DFT results

Q: What does r2SCAN-L give for La2C [P-3m1]?
A: The ΔE_f is -0.3 eV atom⁻¹.

Q: What does WC give for orthorhombic MoIrGe (molybdenum iridium germanide) [#74]?
A: The calculated VBM–CBM gap is 0.0 eV.